DFT results

1. Cd<sub>4</sub>Ac<sub>4</sub>AsP<sub>3</sub>O<sub>4</sub> [I4mm, No. 107]: rSCAN (remark: doubtful: it includes the strain energy of another functional's geometry) mixing enthalpy with respect to P4/nmm AcCdPO and P4/nmm AcCdAsO 1.020 meV atom⁻¹